Computed values

ωB97X gives tetragonal Ga$_2$BiSb in P-4m2 (P-4m2 order with 33% unlike pairs) (remark: doubtful: it includes the strain energy of another functional's geometry) an energy relative to the P-4m2 order with 17% unlike pairs of -6.042 meV/atom.